{"compound": "amorphous InGaZnO4", "system": "O atom (neighbours Ga at 1.91 Å (which has 5 O), Zn at 2.01 Å (5 O), In at 2.08 Å (4 O); 2.61 Å from the defect) at an O vacancy (charge 0; the missing O was bonded to 2 In, 1 Ga and 1 Zn; nearest metals In at 1.8 Å, Zn at 1.9 Å, Ga at 2.2 Å, In at 2.7 Å and Zn at 3.2 Å)", "method": "r2SCAN with a full core hole", "remark": "such values missed their lab check; a learned potential made the glass", "change in oxygen K-edge X-ray absorption onset energy from that of the same atom without the defect [eV]": -0.31, "O K-edge absorption centroid shift relative to the same atom without the defect [eV]": -0.23}